[Stillinger-Weber (force field)] Zn4CdS3Te2 in P1: bulk modulus B_0 = 77 GPa
[DFT (r2SCAN)] trigonal HfTaPtSe6 in P3m1: density of states within about 0.2 eV of the Fermi energy = 0.274 states/eV per atom
[SCAN] tetragonal VTa2B2 in P4/mbm, fixed VMo2B2 cell: density of states within about 0.2 eV of the Fermi energy = 0.288 states/eV per atom
[Stillinger-Weber (force field)] Cd2ZnSe3 in I-4m2, at 3 GPa: volume = 24.7 Å^3/atom
[DFT (PBEsol)] BaCa4Te5 in C2/m, -1.5% biaxial strain in the (001) plane: total (electronic + ionic) dielectric constant = 12.7
[MACE-MPA-0 (machine-learned potential)] orthorhombic VRuPtAu in Pmmm, +3% isotropic strain within the (100) plane: volume = 15.4 Å^3/atom
[TASK] tetragonal InPO4 in I41/amd: harmonic mean of the directional hole effective masses = 6.709 m0
[MACE-MPA-0 (machine-learned potential)] tetragonal V2PtGa in P4/mmm: E_form = -0.44 eV/atom
[HSE03] cubic NbCo2Cu in Fm-3m, fixed NbCo2Al cell (remark: doubtful): wavenumber of the lowest-lying optical phonon at the Brillouin zone centre (negative if imaginary) = 188.9 cm^-1
[hybrid DFT (HSE06)] tetragonal CoNi2Ga3 in P4/mmm, at 8 GPa (remark: without LO-TO splitting): ω_max(Γ) = 257 cm^-1
[MACE-MPA-0 (machine-learned potential)] monoclinic AgZnAlSe3 in Cm: polycrystalline shear modulus in the Voigt-Reuss-Hill approximation = 19.07 GPa, modulus of elasticity (Hill average) = 50.99 GPa, Poisson's ratio ν_H in the Hill approximation = 0.337, aggregate compressional wave velocity V_P = 3.993 km s⁻¹, transverse sound velocity v_t of the polycrystalline aggregate = 1.980 km s⁻¹, Debye temperature (elastic) = 226.6 K
[DFT (r2SCAN)] MgCd4O5 in I4/m, -2% biaxial strain in the (100) plane (remark: doubtful: two programs disagree under PBEsol): total energy per atom referenced to zero strain = 7.356 meV/atom
[DFT (PBEsol)] orthorhombic LaAlTa2O8 in Cmmm: E_form = -3.01 eV/atom
[DFT (PBEsol)] FrInS2 in C2/c: orientationally averaged electronic relative permittivity ε_r,∞ = 4.116, mean long-wavelength refractive index = 2.029
[LDA (VWN)] cubic Ti2PdAu in Fm-3m: density of states within about 0.2 eV of the Fermi energy = 1.666 states/eV per atom, mean Fermi velocity ⟨v_F⟩ = 2.709 10⁵ m/s
[DFT (PBEsol)] tetragonal TiGeO4 in I-4m2, +2% isotropic strain within the (001) plane: theoretical E_g (direct) = 2.603 eV